First-principles data

crystal, method, remark, result
glassy 88.3HfO₂–11.7Ta₂O₅ (mol%), r2SCAN+rVV10, a learned potential made the glass; this method failed its lab check; its conductivities tend to be low, Allen-Feldman thermal conductivity (600 K) 0.933 W/(m K)
melt-quenched amorphous Ge0.5Te0.33Se0.17, r2SCAN+rVV10, a learned potential made the glass; this method failed its lab check; its conductivities tend to be low, Allen-Feldman thermal conductivity (600 K) 0.188 W/(m K)
melt-quenched amorphous Hf0.57Sr0.43O1.57, r2SCAN+rVV10, a learned potential made the glass; this method failed its lab check; its conductivities tend to be low, Allen-Feldman thermal conductivity (100 K) 0.379 W/(m K); Allen-Feldman thermal conductivity (150 K) 0.494 W/(m K); Allen-Feldman thermal conductivity (200 K) 0.574 W/(m K); Allen-Feldman thermal conductivity (250 K) 0.630 W/(m K); Allen-Feldman thermal conductivity (400 K) 0.715 W/(m K); Allen-Feldman thermal conductivity (500 K) 0.740 W/(m K)
melt-quenched amorphous Zn0.68Ge0.19In0.13O1.26, r2SCAN+rVV10, a learned potential made the glass; this method failed its lab check; its conductivities tend to be low, Allen-Feldman thermal conductivity (100 K) 0.433 W/(m K); Allen-Feldman thermal conductivity (150 K) 0.545 W/(m K); Allen-Feldman thermal conductivity (200 K) 0.618 W/(m K); Allen-Feldman thermal conductivity (250 K) 0.667 W/(m K); Allen-Feldman thermal conductivity (400 K) 0.742 W/(m K); Allen-Feldman thermal conductivity (500 K) 0.764 W/(m K)
"melt-quenched amorphous aluminum lanthanum oxynitride (La/(Al+La) = 0.11, N/(N+O) = 0.43)", r2SCAN+rVV10, a learned potential made the glass; this method failed its lab check; its conductivities tend to be low, Allen-Feldman thermal conductivity (100 K) 0.443 W/(m K); Allen-Feldman thermal conductivity (150 K) 0.717 W/(m K); Allen-Feldman thermal conductivity (200 K) 0.928 W/(m K); Allen-Feldman thermal conductivity (250 K) 1.08 W/(m K); Allen-Feldman thermal conductivity (400 K) 1.34 W/(m K); Allen-Feldman thermal conductivity (500 K) 1.42 W/(m K)
melt-quenched amorphous Ti0.79Al0.21O1.9, r2SCAN+rVV10, a learned potential made the glass; this method failed its lab check; its conductivities tend to be low, Allen-Feldman thermal conductivity (600 K) 1.51 W/(m K)
amorphous Sn46Ga35Zn19 oxide, r2SCAN+rVV10, a learned potential made the glass; this method failed its lab check; its conductivities tend to be low, Allen-Feldman thermal conductivity (600 K) 0.977 W/(m K)
"melt-quenched amorphous aluminum barium silicon oxynitride (Ba/(Al+Ba+Si) = 0.2, Si/(Al+Ba+Si) = 0.18, N/(N+O) = 0.34)", r2SCAN+rVV10, a learned potential made the glass; this method failed its lab check; its conductivities tend to be low, Allen-Feldman thermal conductivity (600 K) 1.05 W/(m K)
melt-quenched amorphous Hf0.85Lu0.09Sr0.06O1.9, r2SCAN+rVV10, a learned potential made the glass; this method failed its lab check; its conductivities tend to be low, Allen-Feldman thermal conductivity (100 K) 0.404 W/(m K); Allen-Feldman thermal conductivity (150 K) 0.550 W/(m K); Allen-Feldman thermal conductivity (200 K) 0.661 W/(m K); Allen-Feldman thermal conductivity (250 K) 0.742 W/(m K); Allen-Feldman thermal conductivity (400 K) 0.873 W/(m K); Allen-Feldman thermal conductivity (500 K) 0.913 W/(m K)
melt-quenched amorphous Ge0.25Sb0.38Te0.37, r2SCAN+rVV10, a learned potential made the glass; this method failed its lab check; its conductivities tend to be low, Allen-Feldman thermal conductivity (600 K) 0.159 W/(m K)
melt-quenched amorphous Sn0.44Zn0.3Si0.14In0.12O1.64, r2SCAN+rVV10, a learned potential made the glass; this method failed its lab check; its conductivities tend to be low, Allen-Feldman thermal conductivity (100 K) 0.418 W/(m K); Allen-Feldman thermal conductivity (150 K) 0.547 W/(m K); Allen-Feldman thermal conductivity (200 K) 0.634 W/(m K); Allen-Feldman thermal conductivity (250 K) 0.694 W/(m K); Allen-Feldman thermal conductivity (400 K) 0.786 W/(m K); Allen-Feldman thermal conductivity (500 K) 0.814 W/(m K)
melt-quenched amorphous As0.05Te0.58Se0.37, r2SCAN+rVV10, a learned potential made the glass; this method failed its lab check; its conductivities tend to be low, Allen-Feldman thermal conductivity (600 K) 0.142 W/(m K)
amorphous Sn66Zn27Hf7 oxide, r2SCAN+rVV10, a learned potential made the glass; this method failed its lab check; its conductivities tend to be low, Allen-Feldman thermal conductivity (600 K) 0.932 W/(m K)
"melt-quenched amorphous hafnium magnesium zirconium oxynitride (Mg/(Hf+Mg+Zr) = 0.39, Zr/(Hf+Mg+Zr) = 0.16, N/(N+O) = 0.07)", r2SCAN+rVV10, a learned potential made the glass; this method failed its lab check; its conductivities tend to be low, Allen-Feldman thermal conductivity (100 K) 0.402 W/(m K); Allen-Feldman thermal conductivity (150 K) 0.577 W/(m K); Allen-Feldman thermal conductivity (200 K) 0.707 W/(m K); Allen-Feldman thermal conductivity (250 K) 0.800 W/(m K); Allen-Feldman thermal conductivity (400 K) 0.946 W/(m K); Allen-Feldman thermal conductivity (500 K) 0.990 W/(m K)
amorphous Si93Zr7 oxynitride with 76% N, r2SCAN+rVV10, a learned potential made the glass; this method failed its lab check; its conductivities tend to be low, Allen-Feldman thermal conductivity (100 K) 0.435 W/(m K); Allen-Feldman thermal conductivity (150 K) 0.697 W/(m K); Allen-Feldman thermal conductivity (200 K) 0.903 W/(m K); Allen-Feldman thermal conductivity (250 K) 1.06 W/(m K); Allen-Feldman thermal conductivity (400 K) 1.34 W/(m K); Allen-Feldman thermal conductivity (500 K) 1.44 W/(m K)
"melt-quenched amorphous silicon aluminum yttrium oxynitride (Al/(Si+Al+Y) = 0.35, Y/(Si+Al+Y) = 0.13, N/(N+O) = 0.15)", r2SCAN+rVV10, a learned potential made the glass; this method failed its lab check; its conductivities tend to be low, Allen-Feldman thermal conductivity (100 K) 0.449 W/(m K); Allen-Feldman thermal conductivity (150 K) 0.659 W/(m K); Allen-Feldman thermal conductivity (200 K) 0.811 W/(m K); Allen-Feldman thermal conductivity (250 K) 0.922 W/(m K); Allen-Feldman thermal conductivity (400 K) 1.11 W/(m K); Allen-Feldman thermal conductivity (500 K) 1.18 W/(m K)
amorphous Hf71Al29 oxynitride with 10% N, r2SCAN+rVV10, a learned potential made the glass; this method failed its lab check; its conductivities tend to be low, Allen-Feldman thermal conductivity (600 K) 1.04 W/(m K)
melt-quenched amorphous Y0.53Lu0.27Hf0.2O1.6, r2SCAN+rVV10, a learned potential made the glass; this method failed its lab check; its conductivities tend to be low, Allen-Feldman thermal conductivity (600 K) 0.902 W/(m K)
melt-quenched amorphous As0.13Sb0.34Se0.53, r2SCAN+rVV10, a learned potential made the glass; this method failed its lab check; its conductivities tend to be low, Allen-Feldman thermal conductivity (100 K) 0.149 W/(m K); Allen-Feldman thermal conductivity (150 K) 0.159 W/(m K); Allen-Feldman thermal conductivity (200 K) 0.163 W/(m K); Allen-Feldman thermal conductivity (250 K) 0.165 W/(m K); Allen-Feldman thermal conductivity (400 K) 0.168 W/(m K); Allen-Feldman thermal conductivity (500 K) 0.168 W/(m K)
melt-quenched amorphous Sn0.66Ga0.34O1.83, r2SCAN+rVV10, a learned potential made the glass; this method failed its lab check; its conductivities tend to be low, Allen-Feldman thermal conductivity (600 K) 0.929 W/(m K)
melt-quenched amorphous silicon oxynitride (N/(N+O) = 0.48), r2SCAN+rVV10, a learned potential made the glass; this method failed its lab check; its conductivities tend to be low, Allen-Feldman thermal conductivity (600 K) 1.46 W/(m K)
melt-quenched amorphous Ta0.68Si0.13Ti0.13Ga0.06O2.31, r2SCAN+rVV10, a learned potential made the glass; this method failed its lab check; its conductivities tend to be low, Allen-Feldman thermal conductivity (600 K) 0.806 W/(m K)
"melt-quenched amorphous hafnium aluminum oxynitride (Al/(Hf+Al) = 0.2, N/(N+O) = 0.5)", r2SCAN+rVV10, a learned potential made the glass; this method failed its lab check; its conductivities tend to be low, Allen-Feldman thermal conductivity (600 K) 0.944 W/(m K)
melt-quenched amorphous Hf0.31Al0.3Ti0.21Y0.18O1.76, r2SCAN+rVV10, a learned potential made the glass; this method failed its lab check; its conductivities tend to be low, Allen-Feldman thermal conductivity (100 K) 0.403 W/(m K); Allen-Feldman thermal conductivity (150 K) 0.593 W/(m K); Allen-Feldman thermal conductivity (200 K) 0.739 W/(m K); Allen-Feldman thermal conductivity (250 K) 0.848 W/(m K); Allen-Feldman thermal conductivity (400 K) 1.03 W/(m K); Allen-Feldman thermal conductivity (500 K) 1.08 W/(m K)
"melt-quenched amorphous O-Hf (33.3 at.% Hf, balance O)", r2SCAN+rVV10, a learned potential made the glass; this method failed its lab check; its conductivities tend to be low, Allen-Feldman thermal conductivity (100 K) 0.422 W/(m K); Allen-Feldman thermal conductivity (150 K) 0.583 W/(m K); Allen-Feldman thermal conductivity (200 K) 0.706 W/(m K); Allen-Feldman thermal conductivity (250 K) 0.797 W/(m K); Allen-Feldman thermal conductivity (400 K) 0.944 W/(m K); Allen-Feldman thermal conductivity (500 K) 0.990 W/(m K)
amorphous C85Si15 at 2.106 g/cm³, r2SCAN+rVV10, a learned potential made the glass; this method failed its lab check; its conductivities tend to be low, Allen-Feldman thermal conductivity (600 K) 1.63 W/(m K)
amorphous Ti91Al9 oxide, r2SCAN+rVV10, a learned potential made the glass; this method failed its lab check; its conductivities tend to be low, Allen-Feldman thermal conductivity (100 K) 0.539 W/(m K); Allen-Feldman thermal conductivity (150 K) 0.814 W/(m K); Allen-Feldman thermal conductivity (200 K) 1.02 W/(m K); Allen-Feldman thermal conductivity (250 K) 1.16 W/(m K); Allen-Feldman thermal conductivity (400 K) 1.40 W/(m K); Allen-Feldman thermal conductivity (500 K) 1.47 W/(m K)
melt-quenched amorphous Zr0.54La0.38Ba0.08O1.73, r2SCAN+rVV10, a learned potential made the glass; this method failed its lab check; its conductivities tend to be low, Allen-Feldman thermal conductivity (600 K) 0.880 W/(m K)
melt-quenched amorphous Zn0.35In0.26Si0.26Hf0.13O1.52, r2SCAN+rVV10, a learned potential made the glass; this method failed its lab check; its conductivities tend to be low, Allen-Feldman thermal conductivity (100 K) 0.383 W/(m K); Allen-Feldman thermal conductivity (150 K) 0.498 W/(m K); Allen-Feldman thermal conductivity (200 K) 0.576 W/(m K); Allen-Feldman thermal conductivity (250 K) 0.631 W/(m K); Allen-Feldman thermal conductivity (400 K) 0.721 W/(m K); Allen-Feldman thermal conductivity (500 K) 0.750 W/(m K)
melt-quenched amorphous Ca0.36B0.35Al0.29O1.32, r2SCAN+rVV10, a learned potential made the glass; this method failed its lab check; its conductivities tend to be low, Allen-Feldman thermal conductivity (600 K) 0.938 W/(m K)
"melt-quenched amorphous silicon-hydrogen (51 at.% Si and 49 at.% H, 1.983 g/cm3)", r2SCAN+rVV10, a learned potential made the glass; this method failed its lab check; its conductivities tend to be low, Allen-Feldman thermal conductivity (600 K) 0.619 W/(m K)
melt-quenched amorphous Zn0.62In0.24Ga0.14Ox, r2SCAN+rVV10, a learned potential made the glass; this method failed its lab check; its conductivities tend to be low, Allen-Feldman thermal conductivity (600 K) 0.866 W/(m K)